DFT results

When cubic Ba₂IrNiO₆ [No. 225] (biaxially strained by +3% in the (001) plane) is calculated with DFT (PBEsol), the spin polarization near the Fermi level is 28.47 % and the largest local magnetic moment (spin contribution) is 1.635 μB.